First-principles data

m-hafnia, H–vacancy defect pair (H_i–V_O), charge -2, spin 1/2, on the O site with 4 Hf at a mean 2.20 Å, about C1 symmetry, nucleus: Hf with 7 O at 2.05 to 2.33 Å and 1 H at 2.49 Å, 5.67 Å from the atom with the most spin by DD-PBE0 on HSE06 geometries (remark: hardly checked against measurements for such a metal; the orbital term is left out, and may be large; the isotropic part lacks core polarization) -> ¹⁷⁷Hf isotropic hyperfine parameter a_iso 11.7 MHz, ¹⁷⁷Hf anisotropic hyperfine parameter b (A∥ = a + 2b) 0.22 MHz